Crystal	Symmetry	Case	Functional	Remark	Result
gas-phase dissociation Zr(OMe)4(PH3) → Zr(OMe)4 + PH3	-	-	ωB97M-V//ωB97X-D3(BJ)	not checked against measurements	bond dissociation energy D_0 0.07 eV
interstitial Ta solute atom in hydrogen-containing amorphous silicon nitride (SiN:H, 20% H)	-	averaged over cells with only the lowest-energy site of each counted	r²SCAN	not checked against measurements; the glass is a bond-switching model; the guest binds to a flaw of the glass in some cells	charge-state transition level (4+/2+) referenced to the VBM 0.53 eV
H abstraction, Mo((CH3)3CN)2(N(CH3)2)2(ads) → Mo((CH3)3CN)2(CH3NCH2)(N(CH3)2)(ads) + H(ads), on Mo(110) with 14.3 Si atoms/nm² preadsorbed	-	simulation cell of 1.75 nm² in the surface plane	rev-vdW-DF2	this method missed its lab check on clean surfaces' barriers; the clean surface's cell may differ in width	change in apparent activation energy relative to the clean surface, both measured from the gas phase 3.84 eV
a-InGaO (In:Ga = 1:1)	-	O atom (bonded to 2 In and 1 Ga; 2.61 Å from the defect) at an O vacancy with one H 3.3 Å away (charge -1; as H on metal; the missing O was bonded to 1 In and 2 Ga; the metals nearest to the vacant site are In at 1.5 Å, Ga at 1.7 Å, Ga at 2.7 Å, Ga at 3.5 Å and In at 3.7 Å)	HSE06 on r2SCAN geometries	such values missed their lab check; a learned potential made the glass; metals trap two of the electrons, and in HSE06 such forms are almost never as stable as charge +1	electric quadrupole coupling constant C_Q of the O-17 nucleus 4.51 MHz
a free-standing (001) film of 6 cation layers cut from monoclinic (P21/c) Hf0.5Zr0.5O2	-	Hf and Zr in alternate planes, 2×1 cell, bare, doped with 2 Dy for Hf and 1 O vacancy per 53 Å² cell, dopants in the outermost cation layer at the face with the lower vacuum level before doping	r2SCAN on r2SCAN+rVV10 geometries	not checked against measurements	solution energy per Dy, taking up bixbyite Dy2O3 and giving off monoclinic HfO2 -0.127 eV per Dy; change in the vacuum-level step ΔE_vac due to doping (high-E_vac minus low-E_vac surface, labeled before doping) 0.66 eV
amorphous In-Ga oxide (In:Ga = 2:1)	-	In atom (bonded to 6 O; to 5 O without the defect; 2.84 Å from the defect) at two interstitial H from a split H2 (charge 0; as one H on metal and a hydroxyl; the metals nearest to either H are In at 1.8 Å, Ga at 2.6 Å, In at 2.7 Å, In at 2.7 Å and In at 2.8 Å)	r²SCAN	not checked against measurements; a learned potential made the glass; with the core hole its sign may differ	initial-state In 1s core-level binding energy shift relative to the In average in the defect-free film 0.03 eV; initial-state chemical shift of the In 1s XPS binding energy from the same atom's defect-free value 0.00 eV
AlH(CH3)2 adsorbed on Al/Ir-terminated IrAl(110) precovered with 7.8 Cl per nm²	-	1.02 nm² cell	r2SCAN+rVV10//rev-vdW-DF2	the same calculation in rev-vdW-DF2 missed its lab check on clean surfaces; an adsorbed state may be short-lived; it may split as it lands; a bond is so stretched that an adsorbate may be little more than its pieces; it binds differently on the clean surface	ΔE_ads relative to the clean surface (positive = weaker adsorption) 1.30 eV
reaction Rh(cyclo[CCHCHCHCH])* → Rh* + cyclo[CCHCHCHCH]* on Si-terminated MnP-type RhSi(011) (axes b < a < c) precovered with 15.2 Si per nm²	-	simulation cell of 1.58 nm² in the surface plane	harmonic transition-state theory on rev-vdW-DF2	this method missed its lab check on clean surfaces' barriers; the saddle has no imaginary mode on a rigid slab; the surface itself rearranges	log10(k_rev/s⁻¹) at 300 °C, per site at unit coverages 5.5
4H-carborundum	-	Cl at the C position next to Ti at the Si position, 4H polytype, charge -1, spin 1, on the quasi-cubic site of C and the quasi-cubic site of Si, about Cs symmetry, nucleus: C with 3 Si at 1.81 to 1.82 Å and 1 Ti at 2.05 Å, 2.05 Å from the atom with the most spin, mean of 3 alike	r2SCAN on HSE06 geometries	in a test radical the isotropic part was over 25% off the all-electron value	A_iso(¹³C) -4.84 MHz; axial component b of the carbon-13 hyperfine tensor (A∥ = a + 2b) 1.45 MHz
amorphous In-Ga-Zn oxide (In:Ga:Zn = 1:3:6)	-	Zn atom (bonded to 4 O; 3.97 Å from the defect) at interstitial H (charge +1; as a hydroxyl; nearest metals Zn at 2.5 Å, Zn at 2.5 Å, Zn at 2.6 Å, Ga at 3.1 Å and In at 3.6 Å)	LAK on r2SCAN geometries	such values missed their lab check; a learned potential made the glass; includes a lasting rearrangement of the glass	⁶⁷Zn quadrupolar coupling constant C_Q 25.1 MHz
hydroxylated monoclinic HfO2(001) surface (7.6 bridging OH/nm²)	-	O atom (in C9H21O3Ti; bonded to C and Ti, and to Hf of the surface) of the adsorbed product of the step O-H* + Ti(OiPr)4 → O-Ti(OiPr)3* + iPrOH, θ = 0.95 nm⁻²	r2SCAN ΔSCF on r2SCAN+rVV10 geometries	not checked against measurements; the product may have lower forms	ΔE_B O 1s vs. gas-phase Ti(OiPr)4 O bonded to C and Ti 0.00 eV; initial-state part of the O 1s shift (relative to O bonded to C and Ti in gaseous Ti(OiPr)4) 1.02 eV; final-state (screening) part of the O 1s shift (relative to O bonded to C and Ti in gaseous Ti(OiPr)4) -1.02 eV
Zn diffusion along the Σ13 (320)[001] symmetric tilt grain boundary in fcc Cu	-	-	PBEsol	the same calculation in r2SCAN missed its lab check	segregation energy referenced to the solute's lowest-energy site in bulk Cu (negative values favor segregation) -0.19 eV
alpha-quartz germanium(IV) oxide	-	Y at the Ge position, charge 0, spin 1/2, about C1 symmetry, nucleus: Ge with 4 O at 1.74 Å, 3.69 Å from the atom with the most spin	DD-PBE0 on HSE06 geometries	a lower, rearranged state exists; the sign means little, as η is near 1	⁷³Ge quadrupolar coupling constant 11.3 MHz
α-cristobalite SiO2(101) slab with 4.9 single Si–OH groups per square nanometer of surface	-	reaction O-GaEt2* + H2 → O-GaHEt* + C2H6 (co-reactant's ligand exchange; following O-H* + GaEt3 → O-GaEt2* + C2H6; the grafted Ga is bonded to one O and one OH of the surface), periodic cell with a 1.63 nm² cross section	r2SCAN+rVV10	-	calculated initial band gap E_g of the thin slab with its surface states 4.67 eV; calculated band gap of the thin slab at the transition state (surface states included) 4.80 eV; calculated band gap of the thin slab after the reaction step (surface states included, any gas-phase product removed) 5.23 eV
bare α-Al2O3(1-102)	-	ordered monolayer of the amine C8H19N (R-NH2 → RNH2*, R = octyl), 2.74 molecules per nm², 2 per cell	BEEF-vdW on rev-vdW-DF2 geometries	this kind of calculation missed its lab check; such changes were mostly too negative	coating-induced vacuum level shift without band bending -1.69 eV
Si(100)-(2×1), with one OH and one H on each dimer, and every OH on the same side of the row	-	N atom (bonded to 2 C and Hf; one of 4 alike) of intact adsorbed Hf(NEtMe)4, coverage 0.42 per nm²	HSE06 ΔSCF on r2SCAN+rVV10 geometries	its lab check passed, but had no case like this; the surface is metastable, as it has a lower form; at best metastable, as a reacted form is lower	N 1s binding energy (referenced to the vacuum level of the adsorbate-free surface, calibrated to one measured line) 402.37 eV
Pd(111) with 1.0×10¹⁴ cm⁻² F adsorbed on the terrace	-	etch step *Pd + *F → PdF(g) (the Pd is an adatom, and takes F from the terrace), lateral cell area of 1.05 nm²	r2SCAN+rVV10	not checked against measurements; r2SCAN+rVV10's magnetism here may be an artefact	E_rxn to the adsorbed product state -0.09 eV
W2C (tungsten hemicarbide)	#162	diffusion of interstitial F, highest TS for 2D diffusion in the (001) plane, F coordination: 6 W + 3 C	r²SCAN	rough, from a coarse k-mesh	relaxation volume ΔV_rel 9.3 Å^3
Gd-substituted polar orthorhombic Hf0.5Zr0.5O2 with Gd on 12.5% of cation sites and 3.12% of the O sites vacant to compensate it	-	polar-phase (111) in-plane lattice, ε_∥ = -2%, this phase in its lowest-energy epitaxial orientation, single quasirandom Hf14Zr14Gd4O62 supercell	HSE06 on r2SCAN+rVV10 geometries	not checked against measurements; 4f levels left out	calculated VBM–CBM gap (counting any defect levels) 5.32 eV
pristine CoSi2(111) terminated by a complete Si–Co–Si triple layer	-	surface Co atom (bonded to 7 Si, and to Al of the adsorbate; 0.5 Å below the adsorbate-free surface's top heavy atom) beside reacted AlMeCl2 (split into AlCl2 (on Co) and CH3 (on Si)), θ = 0.91 nm⁻²	r2SCAN ΔSCF on r2SCAN+rVV10 geometries	its lab check passed, but had no case like this; its calibration, in a metal, may not carry over; other products may be lower	BE(Co 2p3/2) relative to the Fermi edge with single-line experimental calibration 778.49 eV
ZnTe (F-43m) with P on 6.25% of the Te sites (1.1×10²¹ cm⁻³)	-	periodic array of neutral dopants, at the undoped r2SCAN+rVV10 lattice, no spin-orbit coupling	TASK on r2SCAN geometries	the same calculation in HSE06 missed its lab check	energy upshift ΔE of the fundamental absorption edge 0.402 eV; hole optical mass 0.551 m_0; ħω_p 1.67 eV
the gas-phase dissociative ionization e⁻ + ScH(OiPr)2 → ScH(OiPr)⁺ + OiPr + 2 e⁻	-	-	r2SCAN-D4//ωB97X-D3(BJ)	not checked against measurements	thermochemical reaction threshold ΔE(0 K) 10.82 eV
bare diamond(100), with symmetric dimers (2×1)	-	Cl atom (bonded to C of the surface) of reacted BCl3 (split into BCl2 (on C) and Cl (on C)), θ = 0.99 nm⁻²	r2SCAN+rVV10	other products may be lower	adsorbate–surface Cl–C bond length 1.79 Å; height h above the top non-H atom of the adsorbate-free slab 1.8 Å
CdTe (cadmium(II) telluride)	-	Ta at the Cd position	DD-RSH-CAM	-	nearest-neighbour Ta–Te distance, charge state 0 2.75 Å; off-center displacement of Ta (charge state 0) 0.12 Å
reaction Ti(CH3)2Cp2* → Ti(CH3)Cp2* + CH3* on Si-terminated C54-TiSi2(111) precovered with 13.2 H per nm²	-	simulation cell of 1.82 nm² in the surface plane	RPBE//rev-vdW-DF2	the layer has a lower arrangement that the search missed; the surface itself rearranges; counts from the reactant's rearranged layer; the top may be too high, as its layer is in a higher form than the reactant's; the search may have missed a lower arrangement of the layer; may include a further rebuilding of the surface; only an estimate, as no saddle converged	change in apparent activation energy relative to the clean surface, both measured from the gas phase 0.67 eV
a-InGaO (In:Ga = 1:5)	-	Ga atom (bonded to 5 O; 3.90 Å from the defect) at an O vacancy with one H 2.2 Å away (charge -1; as H on metal; the missing O was bonded to 3 Ga; the metals nearest to the vacant site are Ga at 1.5 Å, Ga at 1.6 Å, Ga at 2.2 Å, In at 3.2 Å and Ga at 3.4 Å)	LAK on r2SCAN geometries	such values missed their lab check; a learned potential made the glass; metals trap two of the electrons, and in HSE06 such forms are almost never as stable as charge +1	⁷¹Ga quadrupole coupling C_Q (eQV_zz/h) -16.7 MHz
Cl/Au(111) with 20.6 Cl atoms nm⁻² adsorbed on the originally clean surface	-	removal of one surface atom as AuCl2(g), lateral cell area of 0.87 nm²	rev-vdW-DF2//r2SCAN+rVV10	not checked against measurements; a lower structure may exist; a rebuilt layer, which a real surface needn't reach; an upper bound	E_rem, lowest value among the sites found, any ligands sourced from the surface 1.73 eV
amorphous Al2O3 sandwiched between two Pt(111) electrodes	-	O atom (bonded to 2 Al at 1.74 to 1.75 Å and 1 Pt at 2.07 Å; 1.9 Å into the amorphous Al2O3 from the electrode's outer plane) in a stack	r²SCAN	one small model of the interface	q_Bader(O) in the ground state -1.48 e; screening charge (electrons gained) on the core-hole atom in bands within roughly 1 eV of E_F -0.04
gaseous MoO2(SiHBrCl)Br	-	-	ωB97X-D3(BJ)	a species has a lower, rearranged form	dipole moment 0.85 D
the aqueous cleavage of the Si-N bond of Si(OSiH3)3-NHSiH3 (a cluster model of silicon oxynitride) by HF with H3PO4	-	3 further explicit waters, etchant at 1 mol/L, its parts already together, associative path	r2SCAN-D4/SMD//B3LYP-D4	this method missed its lab check; the change with temperature is unreliable; ωB97M-V's Si-N barriers are far below those from measured etch rates	log10(k_Eyring/s⁻¹) per bond at 80 °C with 1 mol/L pre-associated etchant 3.5; log10(k_Eyring/s⁻¹) per bond at 160 °C with 1 mol/L pre-associated etchant 3.1
amorphous InGaZnO_x (In/Ga/Zn molar ratio 3/1/1)	-	O atom (bonded to 2 In and 1 Ga; 3.23 Å from the defect) at interstitial H (charge -1; as H on metal; nearest metals In at 1.9 Å, In at 2.2 Å, Ga at 2.8 Å, Zn at 2.9 Å and In at 2.9 Å)	r²SCAN	not checked against measurements; a learned potential made the glass; usually not the lowest form at this charge; without the cell's charged background, about 0.2 eV higher per unit of positive charge; with the core hole its sign may differ	initial-state O 1s core-level binding energy shift relative to the O average in the defect-free film -0.30 eV; initial-state chemical shift of the O 1s XPS binding energy from the same atom's defect-free value -0.01 eV
a single Pt adatom at an A step (with a square microfacet) of Ag(111)	-	-	transition-state theory on RPBE with r2SCAN+rVV10's prefactor	the same calculation in r2SCAN+rVV10 missed its lab check on barriers; the adatom is metastable, as it's lower once it enters or rearranges the surface; the prefactor is assumed, and may be tenfold off	interlayer mass-transport rate per path, exchange mechanism, downward, at 25 °C 3.7e+10 s⁻¹